Computed values

NbAl3 [I4/mmm], Mo migration by the vacancy mechanism, starting from Mo on Al's site and a vacancy of Al, whose lowest pair has Mo moved to Nb's site by optB86b-vdW on r2SCAN geometries (remark: not checked against measurements; the host rearranges differently round the pair and the lone vacancy) → solute–vacancy binding enthalpy at 0 K (positive when the pair is bound) 0.94 eV
Ti5Si3 [P63/mcm], Zr diffusion via vacancies, Ti-site substitutional–vacancy pair, vacancy also on the Ti site by PBEsol on r2SCAN geometries (remark: not checked against measurements; a structure wasn't relaxed in its final electronic state) → solute–vacancy binding enthalpy at 0 K (positive when the pair is bound) 0.02 eV
WC [P-6m2], Ca diffusion via vacancies, W-site substitutional–vacancy pair, vacancy also on the W site by optB86b-vdW on r2SCAN geometries (remark: not checked against measurements; may not be converged with the cell's size) → solute–vacancy binding enthalpy at 0 K (positive when the pair is bound) 1.43 eV
Ru2Al3 [I4/mmm], vanadium diffusion via vacancies, Al-site substitutional–vacancy pair, vacancy also on the Al site by RPBE on r2SCAN geometries (remark: not checked against measurements) → solute–vacancy binding enthalpy at 0 K (positive when the pair is bound) 0.25 eV
TiSi [Pnma], W diffusion via vacancies, replacing titanium, paired with a titanium vacancy, with b < c < a by RPBE on r2SCAN geometries (remark: not checked against measurements) → solute–vacancy binding enthalpy at 0 K (positive when the pair is bound) 0.26 eV
NbN [P-6m2], Ca diffusion via vacancies, Nb-site substitutional–vacancy pair, vacancy also on the Nb site by r2SCAN meta-GGA (remark: not checked against measurements; a structure wasn't relaxed in its final electronic state) → solute–vacancy binding enthalpy at 0 K (positive when the pair is bound) 0.77 eV
Nb4N3 [I4/mmm], Mn migration by the vacancy mechanism, on Nb's site, paired with a vacancy of Nb by PBEsol on r2SCAN geometries (remark: not checked against measurements) → solute–vacancy binding enthalpy at 0 K (positive when the pair is bound) 0.08 eV
Mo3Si [Pm-3n], Cu diffusion via vacancies, Mo-site substitutional–vacancy pair, vacancy also on the Mo site by optB86b-vdW on r2SCAN geometries (remark: not checked against measurements) → solute–vacancy binding enthalpy at 0 K (positive when the pair is bound) 0.60 eV
TiSi2 [Cmcm], Bi diffusion via vacancies, on the Si site, paired with a V_Si, axes a < c < b by RPBE on r2SCAN geometries (remark: not checked against measurements) → solute–vacancy binding enthalpy at 0 K (positive when the pair is bound) 0.93 eV
ZrN [Fm-3m], Be diffusion via vacancies, N-site substitutional–vacancy pair, vacancy also on the N site by RPBE on r2SCAN geometries (remark: not checked against measurements) → solute–vacancy binding enthalpy at 0 K (positive when the pair is bound) 0.19 eV
Ta2C [P-3m1], Ge diffusion via vacancies, Ta-site substitutional–vacancy pair, vacancy also on the Ta site by r2SCAN meta-GGA (remark: not checked against measurements) → solute–vacancy binding enthalpy at 0 K (positive when the pair is bound) 1.66 eV
RhAl [Pm-3m], Ru diffusion via vacancies, Rh-site substitutional–vacancy pair, vacancy also on the Rh site by r2SCAN meta-GGA (remark: not checked against measurements) → solute–vacancy binding enthalpy at 0 K (positive when the pair is bound) -0.06 eV
Ni2Si [Pnma], Ga diffusion via vacancies, at a Ni lattice site with a paired Ni vacancy, cell axes ordered b < a < c by optB86b-vdW on r2SCAN geometries (remark: not checked against measurements) → solute–vacancy binding enthalpy at 0 K (positive when the pair is bound) 0.24 eV
TaN [P-62m], vanadium diffusion via vacancies, Ta-site substitutional–vacancy pair, vacancy also on the Ta site by PBEsol on r2SCAN geometries (remark: not checked against measurements; may not be converged with the cell's size) → solute–vacancy binding enthalpy at 0 K (positive when the pair is bound) -0.01 eV